Simulation summary

Crystal  Symmetry  Case  Method  Adsorption energy of OOH by r2SCAN [eV]
PrHg₃Te (010) surface  Cmcm  slab: large  r2SCAN meta-GGA  4.42